Computed values

Q: What does CCSD(T)//ωB97X-D3(BJ) give for the gas-phase dissociative electron attachment e⁻ + MgH(NMe2) → Mg(NMe2) + H⁻ (remark: not checked against measurements)?
A: The thermochemical threshold energy at 0 K is 2.25 eV.

Task: estimate the ωB97M-V//ωB97X-D3(BJ) result for the gas-phase dissociative ionization e⁻ + Mo(tBu)Cl5 → MoCl5⁺ + tBu + 2 e⁻ (remark: not checked against measurements; the neutral has a lower form).
Answer: thermochemical threshold energy at 0 K 9.54 eV

Task: estimate the B2GP-PLYP-D3(BJ)//ωB97X-D3(BJ) result for the gas-phase dissociative electron attachment e⁻ + Zr(OMe)3(SMe) → Zr(OMe)3⁻ + SMe (remark: not checked against measurements).
Answer: thermochemical threshold energy at 0 K 3.41 eV

Task: estimate the B2GP-PLYP-D3(BJ)//ωB97X-D3(BJ) result for the gas-phase dissociative ionization e⁻ + ZrCpMe3 → ZrMe3 + Cp⁺ + 2 e⁻ (remark: not checked against measurements).
Answer: thermochemical threshold energy at 0 K 12.83 eV

Q: What does r2SCAN-D4//ωB97X-D3(BJ) give for the gas-phase dissociative electron attachment e⁻ + SiClI3 → SiI3⁻ + Cl (remark: not checked against measurements)?
A: The thermochemical threshold energy at 0 K is 1.10 eV.

Q: What does CCSD(T)//ωB97X-D3(BJ) give for the gas-phase ion-pair dissociation e⁻ + H2O2 → HO2⁺ + H⁻ + e⁻ (parent molecule: hydrogen peroxide) (remark: not checked against measurements)?
A: The thermochemical threshold energy at 0 K is 14.25 eV.

Task: estimate the ωB97M-V//ωB97X-D3(BJ) result for the gas-phase dissociative electron attachment e⁻ + ZrCl2(NMe2) → ZrCl(NMe2)⁻ + Cl (remark: not checked against measurements).
Answer: thermochemical threshold energy at 0 K 4.57 eV

Task: estimate the ωB97M-V//ωB97X-D3(BJ) result for the gas-phase dissociative ionization e⁻ + SnCl2I → SnCl2⁺ + I + 2 e⁻ (remark: not checked against measurements).
Answer: thermochemical threshold energy at 0 K 10.63 eV

Task: estimate the r2SCAN-D4//ωB97X-D3(BJ) result for the gas-phase dissociative electron attachment e⁻ + SnMe3(SiH3) → SnMe2(SiH3) + CH3⁻ (remark: not checked against measurements).
Answer: thermochemical threshold energy at 0 K 2.75 eV

Q: What does ωB97M-V//ωB97X-D3(BJ) give for the gas-phase dissociative ionization e⁻ + Nb(OEt)5 → Nb(OEt)4⁺ + OEt + 2 e⁻ (remark: not checked against measurements; a structure keeps a stray imaginary mode)?
A: The thermochemical threshold energy at 0 K is 8.61 eV.

Q: What does B2GP-PLYP-D3(BJ)//ωB97X-D3(BJ) give for the gas-phase dissociative electron attachment e⁻ + Si(OH)(OtBu) → Si(OtBu)⁻ + OH (remark: not checked against measurements)?
A: The thermochemical threshold energy at 0 K is 4.93 eV.

Q: What does B2GP-PLYP-D3(BJ)//ωB97X-D3(BJ) give for the gas-phase electron–TaO2H collision process yielding the Ta(O)H⁺ fragment ion, a neutral O atom and 2 free electrons (remark: not checked against measurements; a ground state's spin is unsure)?
A: The thermochemical threshold energy at 0 K is 15.01 eV.